Computed values

Cu3Ag3Al2 (P-62m) (in the Au3Ag3Al2 lattice) was studied in DFT-HSE06, where its computed VBM–CBM gap equals 0.00 eV.
KAg3TiSe4 (P-43m) was studied in DFT-HSE06, where its computed VBM–CBM gap equals 2.16 eV.
MoCl6 (R-3) (P = 8 GPa) was studied in DFT-HSE06, where its computed VBM–CBM gap equals 1.26 eV.
Within vdW-DF-C09, Li4IrO4 (C2/m) (remark: not the ground state) is found to have a computed VBM–CBM gap of 0.22 eV.
SrTiPt2Ga (I-4m2) ((001)-plane biaxial strain: -1.5%, cell clamped out of plane) was studied in HISS, where its computed VBM–CBM gap equals 0.00 eV.
Within evGW0@PBEsol, KLiWO4 (I-4) is found to have a computed VBM–CBM gap of 7.48 eV.
In4AlAs2NSb2 (Cm) was studied in DFT-PBEsol, where its computed VBM–CBM gap equals 0.00 eV.
Within DFT (LDA), LiBSiS4 (I-4) is found to have a computed VBM–CBM gap of 2.90 eV.